First-principles data

We ran r²SCAN+rVV10 on the (100) surface of cubic ordered GaSb0.75As0.25 [P-43m, #215] (terminated by half a layer of Sb, with 2 Ga beneath, from the bulk band edges) and found that its CBM depth below vacuum is 4.67 eV.